{"compound": "Ti2Sb", "space_group": "Pnma", "method": "r²SCAN", "reflectivity at 450 nm [%]": 47, "reflectivity at 550 nm [%]": 51, "reflectivity at 633 nm [%]": 52, "reflectivity at 650 nm [%]": 52}